Calculated properties

S8 Zr5 (space group R-3m), sulfur-site chlorine (4-fold site), 1 out of 32
functional: r2SCAN+SOC
remark: doubtful: it includes the strain energy of another functional's geometry
substitutional energy: 0.12 eV

Pt2 Te3 (space group C2/m), platinum-site magnesium (next to 3 Pt and 3 Te), 1 out of 12
functional: TM
remark: doubtful: it includes the strain energy of another functional's geometry
substitutional energy: 0.42 eV

C15 Mg2Th, thorium-site potassium, 1 out of 8
functional: TM
remark: doubtful: it includes the strain energy of another functional's geometry
substitutional energy: 1.32 eV

In4Ga3As3Sb4 (space group P1), P substituting for As (next to 4 In), 1 in 6
functional: TM
remark: doubtful: it includes the strain energy of another functional's geometry
substitutional energy: 0.07 eV

Co1 Mg2 Ru1 Sb2 (space group C2/c), cobalt-site iron, 1 out of 4
functional: BEEF-vdW
remark: doubtful: it includes the strain energy of another functional's geometry
substitutional energy: 0.43 eV

FeNiSe4 (space group C2/m), Mn substituting for Ni, 1 in 6
functional: rVV10
substitutional energy: -0.43 eV

La2Zr2O7 (lanthanum zirconium oxide) (space group Fd-3m), oxygen-site sulfur (next to 4 La), 1 out of 28
functional: SevenNet-0 (machine-learned potential)
substitutional energy: 4.62 eV

Ga3 Mg3 Zr2 (space group Pmmm), magnesium-site lithium (site 1 of 3), 1 out of 12
functional: MACE-MPA-0 (machine-learned potential)
substitutional energy: 0.09 eV

Al1 N6 Sc3 Y2 (space group C2), scandium-site zirconium (site 2 of 3), 1 out of 12
functional: PBEsol
substitutional energy: -0.29 eV

Al8 Pt1 (space group I4/mmm), platinum-site iridium, 1 out of 8
functional: r2SCAN
substitutional energy: 0.04 eV

Ca2Al2Se5 (space group P-3m1), Zn substituting for Al, 1 in 8
functional: PET-OMat-S+D3(BJ) (machine-learned potential)
substitutional energy: 0.88 eV

rock-salt gallium monotelluride (space group Fm-3m), tellurium-site sulfur, 1 out of 27
functional: r2SCAN
remark: doubtful
substitutional energy: -0.32 eV

L10 NbIr, iridium-site bismuth, 1 out of 16
functional: PET-OMat-S (machine-learned potential)
substitutional energy: 2.25 eV

Hf1 Se2 Te4 Zr2 (space group P1), tellurium-site iodine (site 1 of 4), 1 out of 16
functional: HSE06+D3(BJ)
remark: doubtful: it includes the strain energy of another functional's geometry
substitutional energy: -0.42 eV

Al1 Co1 Ni1 Ta1 (space group F-43m), tantalum-site zirconium, 1 out of 8
functional: PET-OMat-S (machine-learned potential)
substitutional energy: -0.53 eV

alpha-trisilicon tetranitride, silicon-site rhenium (site 1 of 2), 1 out of 12
functional: r2SCAN+D3(BJ)-ATM
remark: doubtful: it includes the strain energy of another functional's geometry
substitutional energy: 5.90 eV